DFT results

When C14H24Sn2 in C2/m, no. 12 (in the unit cell of C14H24Ge2) is calculated with rVV10, the hole mass (harmonic mean over directions) is 2.233 m_e.
We ran PBEsol on Mg2Cd2S3Te in R3m, no. 160 and found that its hole mass (harmonic mean over directions) is 0.398 m_e.
When Cs3PO2S2 in Imm2 is calculated with r²SCAN (remark: doubtful), the hole mass (harmonic mean over directions) is 1.695 m_e.
When Na2CN2 (disodium cyanamide) in C2/m, no. 12 is calculated with TASK (remark: doubtful), the hole mass (harmonic mean over directions) is 2.434 m_e.